| Formula | Method | Remark | Result |
|---|---|---|---|
| gas-phase reaction TiCp(NMe2)3 + NH3 → TiCp(NH2)(NMe2)2 + HNMe2 | PBE0-D3(BJ) | - | absolute wavenumber of the transition state's imaginary normal mode 1098 cm^-1; transition-state N-H bond length (bond being broken) 1.244 Å; transition-state Ti-N bond length (bond being broken) 2.273 Å; interatomic distance between nitrogen and hydrogen in the transition state, for the bond that forms 1.297 Å; interatomic distance between titanium and nitrogen in the transition state, for the bond that forms 2.261 Å |
| gas-phase reaction BiH2Et → BiH + C2H6 | PBE0-D3(BJ) | a structure keeps a stray imaginary mode | absolute wavenumber of the transition state's imaginary normal mode 1231 cm^-1; transition-state Bi-H bond length (bond being broken) 1.818 Å; transition-state Bi-C bond length (bond being broken) 2.561 Å; interatomic distance between carbon and hydrogen in the transition state, for the bond that forms 1.537 Å |
| the gas-phase reaction Zr(CH3)2Cp2 → Zr(CH2)Cp2 + CH4 | PBE0-D3(BJ) | - | modulus of the imaginary harmonic frequency of the transition structure 1241 cm^-1; breaking C-H bond distance at the TS 1.657 Å; breaking Zr-C bond distance at the TS 2.517 Å; C-H separation at the saddle point for the nascent bond 1.381 Å |
| the gas-phase reaction ZnEt2 + H2O → ZnEt(OH) + C2H6 | PBE0-D3(BJ) | - | absolute wavenumber of the transition state's imaginary normal mode 1351 cm^-1; transition-state O-H bond length (bond being broken) 1.225 Å; transition-state Zn-C bond length (bond being broken) 2.193 Å; interatomic distance between carbon and hydrogen in the transition state, for the bond that forms 1.436 Å; interatomic distance between zinc and oxygen in the transition state, for the bond that forms 2.018 Å |